First-principles data

| Crystal | Space group | Case | Theory | Remark | Result |
|---|---|---|---|---|---|
| alpha-aluminum(III) oxide | R3̄c | substitutional Re impurity at the Al site (Re_{Al}) | hybrid DFT (HSE06) | spin-orbit coupling matters here, and is left out; less sure for a partly filled d or f shell; the host's gap may be too narrow | (3+/2+) thermodynamic transition level above the valence band edge 1.17 eV; (3+/2+) thermodynamic transition level below the conduction band edge 6.94 eV; (2+/+) thermodynamic transition level above the valence band edge 1.95 eV; (2+/+) thermodynamic transition level below the conduction band edge 6.16 eV; (+/0) thermodynamic transition level above the valence band edge 4.71 eV; donor ionization energy (+/0) 3.40 eV |
| amorphous In-Zn oxide (In:Zn = 1:1) | - | In atom (bonded to 6 O; 3.83 Å from the defect) at an O vacancy holding one H (charge +1; as H on metal; the missing O was bonded to 2 In and 1 Zn; nearest metals Zn at 1.9 Å, In at 1.9 Å, In at 2.1 Å, Zn at 3.4 Å and Zn at 3.5 Å) | HSE06 on r²SCAN geometries | such values missed their lab check, which had only other elements; a learned potential made the glass | indium-115 quadrupolar coupling C_Q -156 MHz |
| Cl at the coincidence interface of Rh(111) with TiN(001) | - | one solute atom per 1.00 nm², matched at 16:11 surface cells, rotated by 4.3°, TiN strained by 2.4% and -0.8% | DFT (r2SCAN) | not checked against measurements; an idealized interface, with no sites tried inside the TiN; the host has moments that may be an artifact | surface segregation energy E_seg^surf relative to substitution in bulk Rh, solute on the TiN fracture surface (negative if bound) -5.35 eV |
| gaseous RuBr | - | - | PBE0-D3(BJ) | spin-orbit coupling is treated only roughly | dipole moment μ 4.81 D; energy of the highest-lying occupied molecular orbital -6.01 eV; calculated ΔE_HOMO-LUMO 3.14 eV; zero-point vibrational energy 1.5 kJ mol⁻¹; S°(298 K) 262 J/(mol K); harmonic wavenumber of the most intense infrared absorption 258 cm^-1 |
| clean (110) facet of W | - | reaction [S]* + Hf(OtBu)4 → OtBu* + [S]Hf(OtBu)3* (Hf(OtBu)4 = tetrakis(tert-butoxo)hafnium) at a full inhibitor layer of butanethiol (bound by BuSH → C4H9* + S* + ½ H2; 2.7 per nm²), less one molecule per cell,, at a gas pressure of 10 Pa, in a 1.48 nm² simulation cell | transition-state theory on r²SCAN+rVV10 | not checked against measurements; from a constrained structure, not a true saddle; with estimated vibrations | lg(A/s⁻¹) for the forward reaction of the adsorbed reactant, T = 250 °C 9.7; decadic logarithm of the rate coefficient in s⁻¹ for reaction out of the adsorbed state at 250 °C 0.0 |
| SrAg | Pnma | r2SCAN structure, axes b < c < a | r²SCAN + Boltzmann transport with a constant relaxation time | this method missed its lab check on Hall coefficients for a constant mean free path | initial slope dρ_H/dB of the ordinary Hall resistivity for B ∥ a at 295 K (negative if electron-like) 3.62 ×10⁻¹⁰ m³/C; ordinary low-field Hall coefficient R_H for B ∥ b at 295 K (negative for electrons) -1.92 ×10⁻¹⁰ m³/C; low-field ordinary Hall coefficient R_H at 295 K for B ∥ c 1.61 ×10⁻¹⁰ m³/C; orientation-averaged normal Hall coefficient at 295 K (low field, negative for n-type conduction) 1.10 ×10⁻¹⁰ m³/C |
| zinc-blende GaP | F-43m | interstitial N | DD-RSH-CAM | a lower state may be missing; this method missed its lab check on levels | ZPL (h⁺ capture at q = -1) 1.54 eV; lattice relaxation energy for hole capture by the -1 charge state 0.34 eV; mean phonon energy E_ph for capture of a hole by the -1 charge state 31 meV; crossing-point barrier for nonradiative multiphonon hole capture by the center in charge state -1 1.05 eV; PL peak position for radiative hole capture by the -1 charge state 1.20 eV; PL FWHM (300 K, hole capture, initial charge -1) 0.33 eV |
| gaseous Hf(iPr)Cl3 | - | name: trichloro(isopropyl)hafnium | binary-encounter-Bethe (BEB) theory on Hartree-Fock orbitals with an ωB97M-V threshold | not checked against measurements; Hartree-Fock's electronic state may differ from DFT's | maximum total ionisation cross section by electron impact 20.5 Å²; electron impact energy at maximum σ_ion 73 eV |
| a 6-atom Sn cluster on Si(111), with one H on each top Si atom | - | lowest form found, unreacted with the surface | DFT (PBEsol) | the same calculation in r2SCAN+rVV10 missed its lab check; rests on an intact structure that is metastable against reacting with the surface; a cluster changed between flat and heaped in this method; the flat form isn't level | energy to remove one atom from the cluster as an isolated adatom 2.83 eV; fragmentation energy, N → 4 + 2 atoms, both fragments adsorbed 3.53 eV; fragmentation energy, N → 3 + 3 atoms, both fragments adsorbed 3.76 eV |
| Si₃H₈* + F* → SiH₃SiH₂SiH₂* + HF* on the Si-terminated IrSi(011) surface (b < a < c) | - | - | rev-vdW-DF2 | not checked against measurements; an adsorbate has partly split | reaction energy with each species adsorbed separately -0.46 eV |
| CH2CH adsorbed on Ir(111) precovered with 3.9 C per nm² | - | 1.03 nm² cell | rev-vdW-DF2 | the search may have missed a lower arrangement of the layer | minimum bond length from adsorbed-species carbon to surface iridium 2.09 Å; length of the C–H bond in the adsorbed state 1.10 Å; C–C bond length in the adsorbate 1.48 Å |
| decomposition of the NO adsorbate to N and O adatoms on silicon-terminated TaSi₂(101̄2) | - | - | harmonic transition-state theory on RPBE//rev-vdW-DF2 | the surface itself rearranges | log10 k_fwd (s⁻¹) at 200 °C 10.9; log10 k_fwd (s⁻¹) at 300 °C 11.3; log10 k_fwd (s⁻¹) at 400 °C 11.6; lg(k_rev/s⁻¹) at 300 °C, site-normalised, unit coverages -16.1 |
| non-crystalline In–Ga–Zn oxide with [In]:[Ga]:[Zn] = 1:4:1 | - | O atom (bonded to 1 In and 2 Ga; 2.15 Å from the defect) at interstitial H (charge -1; as a hydroxyl; nearest metals Ga at 2.4 Å, Ga at 2.4 Å, Ga at 2.5 Å, In at 2.7 Å and In at 2.9 Å) | HSE06 on r²SCAN geometries | such values missed their lab check; a learned potential made the glass; metals trap two of the electrons, and in HSE06 such forms are almost never as stable as charge +1; includes a lasting rearrangement of the glass | nuclear quadrupole coupling constant C_Q of ¹⁷O 6.33 MHz |
| Al₀.₂₅Ga₀.₇₅N(0001) with an overlayer of Al₂O₃ | - | Ga atom (bonded to 1 O at 1.84 Å and 3 N at 1.93 to 1.95 Å; 1.1 Å into the Al0.25Ga0.75N from the interface at the Ga face (0001) of Al0.25Ga0.75N) in a stack | PBEsol ΔSCF on HSE06 geometries | atoms' shifts narrowly missed their lab check; one small model of the interface; the glass has partly ordered | ΔE_B(Ga 2p) referenced to the average line position inside the Al₀.₂₅Ga₀.₇₅N 0.19 eV; initial-state component of the gallium 2p chemical shift from the mean peak position inside the Al₀.₂₅Ga₀.₇₅N -0.03 eV; final-state screening component of the Ga 2p XPS shift from the mean line in the bulk-like region of the Al₀.₂₅Ga₀.₇₅N 0.22 eV |
| aqueous reaction CH3C(O)OOH + H14Si9 (SMILES [SiH2]1[SiH]2[SiH2][SiH]3[SiH2][SiH]1[SiH2][SiH]3[SiH2]2) → CH3COOH + H14OSi9 (SMILES O1[SiH2][SiH]2[SiH2][SiH]3[SiH2][SiH]1[SiH]([SiH2]2)[SiH2]3) | - | 1 M undissociated species in pure water, implicit solvent only | DLPNO-CCSD(T)/CBS//B3LYP-D4 plus ωB97M-V/SMD solvation | checked against only a few measurements | Gibbs free energy of reaction at 25 °C -477.5 kJ mol⁻¹ |
| gaseous Rh(acac)⁺ | - | doublet, cation of: (acetylacetonato)rhodium | ωB97X-D3(BJ) | - | ZPE 3.101 eV |
| fluorinated monoclinic ZrO2(-111), with 18.0 F per nm² | - | ligand transfer F* + SiHCl(CH3)2 → Cl* + SiHF(CH3)2, which hands Cl to a top Zr atom (originally bonded to 5 F and 3 O), 1.33 nm² cell | r²SCAN+rVV10 | not checked against measurements; includes a rearrangement after desorption; the ligand ends on another atom; the starting site has a lower form; the surface is metastable, as it has a lower form | energy of the desorbed gaseous product relative to its adsorbed state -0.37 eV |
| the gas-phase silylation AlH(CH3)2 + Si2H6 → Al(SiH3)(CH3)2 + SiH4 | - | - | ωB97X-D3(BJ) | - | length of the reacting Al–H bond in the first reactant 1.59 Å; Mayer bond order in reactant 1 of the Al–H bond involved in the reaction 0.94; q_Hirshfeld(Al) in the first reactant 0.55 e; Si-Si bond length (reacting bond, second reactant) 2.33 Å; bond order (Mayer) of the second reactant's Si-Si bond involved in the reaction 0.95; Hirshfeld charge q(Si) at the reaction centre of the second reactant 0.2 e |
| (0001)-oriented GaN with −3.0% in-plane lattice strain and an otherwise H-covered surface | - | reaction NH2* + H* → NH3(g) (recombinative desorption) at two neighbouring top atoms (Ga-NH2 and Ga-H), three out of four top-layer atoms carry H, 0.99 nm² simulation cell | r²SCAN+rVV10 | this method missed its lab check on barriers; the surface rearranged as it relaxed | activation energy 1.76 eV; reverse activation barrier measured from the adsorbed final state 0.40 eV; overall energy barrier including desorption (largest rise from any state to a later one) 2.99 eV |
| gaseous TaFCl3 | - | name: trichlorofluorotantalum | ωB97M-V//ωB97X-D3(BJ) | spin-contaminated | E(anion, optimized) − E(anion, neutral geometry) -0.67 eV |
| amorphous SiO₂ with 4.1 OH/nm² | - | chlorotrimethylsilane adsorbed, simulation cell cross-section 1.45 nm² | transition-state theory on r²SCAN+rVV10 | not checked against measurements; one patch of a glass that a learned potential made; the slab has a lower form | Arrhenius E_a for molecular desorption at 250 °C 0.72 eV; log10 of the desorption prefactor of the molecularly adsorbed species in s⁻¹ at 250 °C 16.2; log10 of the molecular desorption rate constant in s⁻¹ at 150 °C 7.6; log10 of the molecular desorption rate constant in s⁻¹ at 250 °C 9.3; log10 of the molecular desorption rate constant in s⁻¹ at 350 °C 10.4; log10 of the molecular desorption rate constant in s⁻¹ at 450 °C 11.2 |
| Zr at the coincidence interface of Cu(111) with two sheets of graphene | - | substituting on the most compressed Cu site, one solute atom per 0.66 nm², matched at 12:13 surface cells, rotated by 16.1°, graphene strained by -1.5% and -1.5% | r²SCAN+rVV10 | not checked against measurements; an idealized interface, with no sites tried inside the graphene | E_seg relative to a substitutional site in bulk Cu (negative if bound) -0.10 eV |
| Al₂O₃ (amorphous) on Ga₂O₃(2̄01) (β phase) | - | O vacancy with added F (charge +1; 0.9 Å into the amorphous Al2O3 from the interface; nearest its centre are F at 0.0 Å, Al at 1.8 Å and Al at 1.8 Å) in a stack | PBEsol on HSE06 geometries | atoms' shifts narrowly missed their lab check; one small model of the interface; the glass has partly ordered | initial-state O 1s core-electron binding energy shift (ΔCEBE) induced by the defect on one atom lying 2.8 Å from its centre, the higher in value of 2 classes at that radius 0.51 eV; defect-induced initial-state Al 2p core-level shift for one atom 3.0 Å from the defect center 0.48 eV; defect-induced initial-state O 1s core-level shift for one atom 3.0 Å from the defect center 0.39 eV; initial-state contribution to the defect-induced O 1s binding-energy shift ΔE_B, averaged over 2 atoms 3.1 Å from the defect center (algebraically lower of 2 distinct shifts at that distance) 0.50 eV; initial-state O 1s core-electron binding energy shift (ΔCEBE) induced by the defect on one atom lying 3.1 Å from its centre, the higher in value of 2 classes at that radius 0.61 eV; defect-induced initial-state O 1s core-level shift for one atom 3.2 Å from the defect center 0.37 eV |
| Sb-doped, O-deficient tetragonal Hf₀.₅Zr₀.₅O₂ (P42/nmc) with Sb on 6.25% of cation sites and compensating vacancies on 1.56% of O sites | - | relaxed lattice parameters and positions (zero stress), one Hf₁₅Zr₁₅Sb₂O₆₃ SQS, no configurational averaging | DFT (PBEsol) | not checked against measurements; the tetragonal cell is distorted, and is tetragonal only on average | shortest cell edge in the pseudocubic setting 5.080 Å; median of the three pseudocubic lattice parameters 5.088 Å; longest pseudocubic lattice parameter 5.198 Å |
| non-crystalline In–Ga–Zn oxide with [In]:[Ga]:[Zn] = 3:2:1 | - | O atom (bonded to 3 In and 1 Ga; 2.97 Å from the defect) at interstitial H (charge -1; as a hydroxyl; nearest metals Zn at 2.5 Å, Ga at 2.5 Å, In at 2.7 Å, In at 2.8 Å and Ga at 3.0 Å) | LAK on r²SCAN geometries | such values missed their lab check; a learned potential made the glass; metals trap two of the electrons, and in HSE06 such forms are almost never as stable as charge +1; the sign means little, as η is near 1 | nuclear quadrupole coupling constant C_Q of ¹⁷O -1.96 MHz |
| polar orthorhombic Hf₀.₅Zr₀.₅O₂ (space group Pca2_1) with 6.25% of the cations replaced by Y and 3.12% of the anions replaced by F | - | no applied stress, one quasirandom Hf₁₅Zr₁₅Y₂O₆₂F₂ supercell, single-domain homogeneous reversal, Pbcm-mediated, O crossing from one side of the cation planes to the other | r²SCAN+rVV10 | - | average relative displacement of anions and cations on polarization reversal 0.705 Å; path-averaged effective charge of an anion -1.96 e |
| the reaction SiI2N(C(CH3)(NCH3))(CH3)* → SiIN(C(CH3)(NCH3))(CH3)* + I* on Si-terminated NiSi2(111) | - | - | optB88-vdW//rev-vdW-DF2 | not checked against measurements | reaction energy with each species adsorbed separately -0.40 eV |
| aqueous-phase [Y(NH₃)(OH)(H₂O)₆]2+ | - | triangular dodecahedral, 2S+1 = 1 | B3LYP-D4/C-PCM with no outer waters | - | highest vibrational wavenumber in the harmonic approximation 3838 cm^-1 |
| an O vacancy near the interface of orthorhombic Hf0.5Zr0.5O2(100) on amorphous SiO2 | - | 1.8 Å into the orthorhombic Hf0.5Zr0.5O2 from interface 2, at a site bonded to 1 Hf + 2 Zr | TASK | one site in one model; a metastable level in HSE06; the same calculation in HSE06 missed its lab check | (0/-1) charge transition level above the VBM of orthorhombic Hf₀.₅Zr₀.₅O₂ 4.62 eV; (-1/-2) charge transition level above the VBM of orthorhombic Hf₀.₅Zr₀.₅O₂ 4.41 eV |
| non-crystalline In–Ga–Zn oxide with [In]:[Ga]:[Zn] = 1:2:1 | - | O atom (bonded to 1 In and 2 Ga; 3.63 Å from the defect) at interstitial H (charge +1; as a hydroxyl; nearest metals Ga at 2.3 Å, Zn at 2.4 Å, Ga at 2.5 Å, Zn at 2.7 Å and Ga at 2.9 Å) | DFT (r2SCAN) | such values missed their lab check; a learned potential made the glass | nuclear quadrupole coupling constant C_Q of ¹⁷O 6.78 MHz; η (EFG) 0.28 |
| indium mononitride | P6₃mc | 1/3[11̄00](0001) slip, glide set, n-type, free carriers 10×10²⁰ /cm³ | PBEsol on r²SCAN geometries | not checked against measurements | γ_us (normal relaxation only) 1384 mJ/m²; γ-surface energy at the full slip vector, atoms relaxed only perpendicular to the slip plane 56.8 mJ/m² |
| cyclo[C(CH2CH3)(SiH)CHCHCHCH] adsorbed on Ni/Si-terminated NiSi(010) (axes b < a < c) | - | - | rev-vdW-DF2 | - | length of the Si–H bond in the adsorbed state 1.50 Å |